When neutral antisite Al on the Pd sublattice in BaSrPdAl (R3m, no. 160) (28-site supercell, all Δμ = 0 relative to the elemental phases) is calculated with HSE (remark: doubtful: it includes the strain energy of another functional's geometry), the defect formation energy is 1.28 eV. We ran r²SCAN on K3H2F (P-3m1, no. 164) and found that its K0 is 20 GPa. We ran HSE on YAu2Ga2(100) surface (P4/nmm, no. 129) (6.4 Å thick) and found that its DOS within ~0.2 eV of EF is 0.506 states/eV per atom. When HfZrTiTe6 (Cm, no. 8) is calculated with rev-vdW-DF2, the volume per atom is 28.7 Å³ per atom. When Co substituting for Si (next to 1 Ge, 2 Si and 1 Sn) in Si4Ge3Sn (Cmm2) (1 in 16) is calculated with BEEF-vdW, the total magnetic moment per cell is 0.999 μ_B and the maximum atom-resolved spin moment is 0.597 μ_B. We ran r²SCAN on Rh4CoAl5(101) surface (P4/mmm, no. 123) (11.6 Å thick) and found that its calculated energy gap is 0.00 eV. We ran MS1 on I substituting for Te (site 2 of 3) in Cd2ZnTe3 (Cc) (1 in 18) and found that its calculated maximum bandgap in the neighbourhood of the Fermi energy is 0.991 eV and its calculated ε(lowest unoccupied) − ε(highest occupied) is 0.000 eV. When CrNi2(001) surface (I4/mmm, no. 139) (21.3 Å thick) is calculated with HSE, the E_vac − EF is 4.25 eV.